First-principles data

formula & symmetry & theory & energy of formation [eV per atom] \\
\hline
TiWO$_{4}$ & Cmmm & PBE & -2.4 \\
cesium hexafluoroplatinate(IV) (Cs$_{2}$PtF$_{6}$) & P$\bar{3}$m1 & PET-MAD-S 1.6+D3(BJ) (machine-learned potential) & -2.4 \\
wolframite-type scandium tantalate & - & r2SCAN & -3.5 \\
AgGaSSe & Cc & LDA & -0.5 \\